DFT results

reaction TaCp(CO)3* → Ta(CO)3* + (Cp)* on Al-terminated Al3Ta(110) / RPBE//rev-vdW-DF2 (remark: the path may rise further; only an estimate, as no saddle converged) / activation energy from the adsorbed reactant: 1.53 eV
elementary step CH3CH2CH3* + * → CH3CH2CH2* + H* on tetragonal MoSi2(112) with Si termination / optB88-vdW//rev-vdW-DF2 (remark: the same calculation in rev-vdW-DF2 missed its lab check) / activation energy from the adsorbed reactant: 1.51 eV / transition-state energy referenced to the vapor-phase reactant: 1.12 eV
Rh–Cl bond scission in RhCl* to give Rh* and Cl* on O-modified Rh(211) (7.5 O adatoms per nm²), 1.07 nm² cell / optB88-vdW//rev-vdW-DF2 (remark: the same calculation in rev-vdW-DF2 missed its lab check on clean surfaces' barriers; the layer rearranges into a higher form than its reference, and a lower one may exist; the barrier may be far too high, as the path may not begin at the reactant's lowest pose; the surface itself rearranges) / activation energy from the adsorbed reactant: 0.67 eV
the reaction MoCp(CO)2(NO)* → Mo(CO)2(NO)* + (Cp)* on Mo(321) / RPBE//rev-vdW-DF2 (remark: it probably has a faster way to split; only an estimate, as no saddle converged; further bonds break past the saddle) / activation energy from the adsorbed reactant: 1.36 eV / transition-state energy referenced to the vapor-phase reactant: -1.91 eV
scission of Ni(CH2CHCH2)* into Ni(CH2CHCH)* and H* on the (100) face of the δ phase of Ni2Si terminated by Ni (axes b < a < c) / r2SCAN+rVV10//rev-vdW-DF2 (remark: the same calculation in rev-vdW-DF2 missed its lab check) / activation energy from the adsorbed reactant: 0.78 eV
dissociation of adsorbed SiH3N(CH3)2 into adsorbed SiH2N(CH3)2 and adsorbed H on the Si-terminated (021) surface of C49-TiSi2 (indexed with a < c < b) / optB88-vdW//rev-vdW-DF2 (remark: the same calculation in rev-vdW-DF2 missed its lab check; the surface itself rearranges) / activation energy from the adsorbed reactant: 0.08 eV / transition-state energy referenced to the vapor-phase reactant: -1.08 eV
reaction cod* → cyclo[CCH2CH2CHCHCH2CH2CH]* + H* on Al-terminated θ-CuAl2(001), cod: 1,5-cyclooctadiene / optB88-vdW//rev-vdW-DF2 (remark: the same calculation in rev-vdW-DF2 missed its lab check) / activation energy from the adsorbed reactant: 1.39 eV / transition-state energy referenced to the vapor-phase reactant: 0.02 eV
*Al(CH3)Cl → *AlCl + *CH3 on the Al-terminated (100) facet of RuAl / optB88-vdW//rev-vdW-DF2 (remark: the same calculation in rev-vdW-DF2 missed its lab check) / activation energy from the adsorbed reactant: 0.62 eV
the reaction Mo(NH3)(CO)* → Mo(NH2)(CO)* + H* on Mo/N-terminated β-Mo2N(001) / optB88-vdW//rev-vdW-DF2 (remark: the same calculation in rev-vdW-DF2 missed its lab check) / activation energy from the adsorbed reactant: 1.04 eV
elementary step Al(CH3)Cl2* → AlCl2* + CH3* on Al-terminated γ-phase TiAl(110) / optB88-vdW//rev-vdW-DF2 (remark: the same calculation in rev-vdW-DF2 missed its lab check) / activation energy from the adsorbed reactant: 0.39 eV / transition-state energy referenced to the vapor-phase reactant: -1.34 eV
reaction Ru(EtCp)(dmpd)* → Ru(EtCp)* + dmpd* on Ru(0001) precovered with 0.6 (EtCp) per nm², 1.59 nm² cell, dmpd: 2,4-dimethylpentadienyl / optB88-vdW//rev-vdW-DF2 (remark: the same calculation in rev-vdW-DF2 missed its lab check on clean surfaces' barriers; only an estimate, as no saddle converged) / activation energy from the adsorbed reactant: 0.86 eV
Sc(cyclo[C(CH2)CHCHCHCH])* dissociation on Al/Sc-terminated Al3Sc(111) (yielding Sc* + cyclo[C(CH2)CHCHCHCH]*) / r2SCAN+rVV10//rev-vdW-DF2 (remark: the same calculation in rev-vdW-DF2 missed its lab check; a much lower path may exist; DFT didn't follow the whole path) / activation energy from the adsorbed reactant: 2.31 eV
the reaction C2H6* → C2H5* + H* on Al-terminated Al3Ti(110) / r2SCAN+rVV10//rev-vdW-DF2 (remark: the same calculation in rev-vdW-DF2 missed its lab check) / activation energy from the adsorbed reactant: 1.63 eV / transition-state energy referenced to the vapor-phase reactant: 1.43 eV
reaction Ni(tmeda)* → Ni(CH3N(CH3)CH2CHN(CH3)CH3)* + H* on Al/Ni-terminated NiAl(110), tmeda: tetramethylethylenediamine / optB88-vdW//rev-vdW-DF2 (remark: the same calculation in rev-vdW-DF2 missed its lab check; the barrier may be too low, as DFT didn't follow the whole path) / activation energy from the adsorbed reactant: 1.22 eV
dissociation of Ta(NH2)I3* into Ta(NH2)I2* and I* on N-terminated ε-TaN(10-11) / rev-vdW-DF2 (remark: this method missed its lab check; further bonds break past the saddle) / activation energy from the adsorbed reactant: 0.03 eV
CHCNH2* → CCNH2* + H* on Ni/Si-terminated NiSi(111) / RPBE//rev-vdW-DF2 / activation energy from the adsorbed reactant: 2.00 eV / transition-state energy referenced to the vapor-phase reactant: -0.48 eV
the reaction C2H2* → CHC* + H* on N/Ti-terminated TiN(100) / rev-vdW-DF2 (remark: this method missed its lab check) / activation energy from the adsorbed reactant: 1.07 eV / transition-state energy referenced to the vapor-phase reactant: 0.37 eV
OBO* → BO* + O* on Ir(111) / r2SCAN+rVV10//rev-vdW-DF2 (remark: the same calculation in rev-vdW-DF2 missed its lab check) / activation energy from the adsorbed reactant: 1.57 eV
the reaction CH2CNCH2* → CH2CN* + CH2* on Si-terminated IrSi(011) (axes b < a < c) / r2SCAN+rVV10//rev-vdW-DF2 (remark: the same calculation in rev-vdW-DF2 missed its lab check) / activation energy from the adsorbed reactant: 0.89 eV
CH2N* → HCN* + H* on Al/Co-terminated CoAl(110) / rev-vdW-DF2 (remark: this method missed its lab check) / activation energy from the adsorbed reactant: 0.89 eV
*CHCHCH → *C2H2 + *CH on the Si-terminated (111) facet of NiSi2 / r2SCAN+rVV10//rev-vdW-DF2 (remark: the same calculation in rev-vdW-DF2 missed its lab check) / activation energy from the adsorbed reactant: 2.66 eV
Rh(cyclo[CCHCHCHCH])* dissociation on Al/Rh-terminated RhAl(110) (yielding Rh* + cyclo[CCHCHCHCH]*) / r2SCAN+rVV10//rev-vdW-DF2 (remark: the same calculation in rev-vdW-DF2 missed its lab check; the saddle has no imaginary mode on a rigid slab) / activation energy from the adsorbed reactant: 0.74 eV
*SiClOCH3 → *CH3O + *SiCl on the Si-terminated (10-12) facet of NbSi2 / optB88-vdW//rev-vdW-DF2 (remark: the same calculation in rev-vdW-DF2 missed its lab check; the barrier may be too low, as DFT didn't follow the whole path) / activation energy from the adsorbed reactant: 0.19 eV
reaction Ir(EtCp)(cod)* → Ir(cyclo[CH2CH2CHCHCH2CHCHCH])(EtCp)* + H* on Al/Ir-terminated IrAl(110) precovered with 4.5 Al per nm², 1.79 nm² cell, cod: 1,5-cyclooctadiene / optB88-vdW//rev-vdW-DF2 (remark: the same calculation in rev-vdW-DF2 missed its lab check on clean surfaces' barriers) / activation energy from the adsorbed reactant: 0.93 eV / transition-state energy referenced to the vapor-phase reactant: -2.09 eV
HfSi(210) surface reaction HfI3* → HfI2* + I* (Si-terminated slab, cell edges b < c < a) / RPBE//rev-vdW-DF2 / activation energy from the adsorbed reactant: 0.45 eV
SiI3CH3(ads) → CH3(ads) + SiI3(ads) on TiSi(210) (Si termination, cell axes b < c < a) / optB88-vdW//rev-vdW-DF2 (remark: the same calculation in rev-vdW-DF2 missed its lab check; an adsorbate has partly split; only an estimate, as no saddle converged; further bonds break past the saddle) / activation energy from the adsorbed reactant: 1.24 eV